crystal & symmetry & theory & result \\
\hline
YRh4Si2 & Pnma & r2SCAN meta-GGA & plasma frequency ω$_p$ 2.24 eV; rms band velocity at the Fermi level 2.87 ×10⁵ m/s; interconnect figure of merit ρλ 30.3 ×10⁻¹⁶ Ω m²; lowest plasma frequency ω$_p$ 1.75 eV; Drude plasma energy (maximum over directions) 2.96 eV; electrical resistivity times electron mean free path (ρ·λ) for transport along the best axis 17.8 ×10⁻¹⁶ Ω m² \\
Sr$_2$Mg$_{17}$ & R$\bar{3}$m & r2SCAN meta-GGA & formation energy -0.05 eV atom⁻¹ \\